When ZrNb2N4 in Pbcn (no spin) is calculated with r2SCAN, the volume is 12.2 Å³/atom.
We ran r2SCAN+U on YMnO$_{2}$(BO$_{3}$) in C2/m and found that its volume is 10.8 Å³/atom.